Formula; Case; Method; Remark; Result
bare RuAl(110); "Cl atom (bonded to Si; one of 2 alike) of intact adsorbed Si2Cl6, coverage 1.00 per nm²"; r2SCAN+rVV10; at best metastable, as a reacted form is lower; "Cl–Si bond length 2.04 Å; height above the topmost non-hydrogen atom of the adsorbate-free surface 5.4 Å"
bare NiSi(010), in the setting Pnma, whose b is the shortest axis; Cl atom (bonded to Si of the surface) of adsorbed atomic Cl, coverage 0.89 per nm²; r2SCAN+rVV10; "the thin slab distorts; the surface is metastable, as it has a lower form"; "Cl(adsorbate)-Si(surface) bond distance 2.09 Å; height above the topmost non-hydrogen atom of the adsorbate-free surface 2.1 Å"
bare NiAl(110); "Cl atom (bonded to Si; one of 2 alike) of intact adsorbed SiCl2, coverage 1.08 per nm²"; r2SCAN+rVV10; -; "Cl–Si bond length 2.09 Å; height above the topmost non-hydrogen atom of the adsorbate-free surface 3.0 Å"
Ir(111), with a quarter layer of O in fcc hollows (2×2); "Cl atom (bonded to Si; one of 3 alike) of intact adsorbed SiCl4, coverage 0.98 per nm²"; r2SCAN+rVV10; at best metastable, as a reacted form is lower; "Cl–Si bond length 2.01 Å; height above the topmost non-hydrogen atom of the adsorbate-free surface 2.6 Å"
dried amorphous SiO2, with strained, exposed Si and 1.4 free OH per nm²; Cl atom (bonded to Si of the surface) of reacted ZrCl4 (split into Cl3Zr (on O) and Cl (on Si)), coverage 0.69 per nm²; r2SCAN+rVV10; "one small patch, and a learned potential made the glass; the surface is metastable, as it has a lower form; other products may be lower"; "Cl(adsorbate)-Si(surface) bond distance 2.03 Å; height above the topmost non-hydrogen atom of the adsorbate-free surface 0.3 Å"
AlN(10-10) (clean surface); Cl atom (bonded to Si, and to Al of the surface) of intact adsorbed SiMe3Cl, at a coverage of 1.08/nm²; r2SCAN+rVV10; at best metastable, as a reacted form is lower; "Cl–Si bond length 2.17 Å; Cl(adsorbate)-Al(surface) bond distance 2.43 Å; height above the topmost non-hydrogen atom of the adsorbate-free surface 2.2 Å"
clean, dimerized Si0.5Ge0.5(100) with p(2x2) dimer buckling; Cl atom (bonded to Si of the surface) of reacted SiMe3Cl (split into C3H9Si (on Ge) and Cl (on Si)), at a coverage of 0.82/nm²; r2SCAN+rVV10; "one random arrangement of the alloy; other products may be lower"; "Cl(adsorbate)-Si(surface) bond distance 2.10 Å; height above the topmost non-hydrogen atom of the adsorbate-free surface 1.5 Å"
adsorbate-free CoSi2(111) cut to expose an intact Si-Co-Si sandwich layer; Cl atom (bonded to Si and Co of the surface) of reacted GeCl4 (split into Cl3Ge (on Co and Si) and Cl (on Co and Si)), at a coverage of 0.91/nm²; r2SCAN+rVV10; other products may be lower; "Cl(adsorbate)-Si(surface) bond distance 2.15 Å; Cl(adsorbate)-Co(surface) bond distance 2.40 Å; height above the topmost non-hydrogen atom of the adsorbate-free surface 1.6 Å"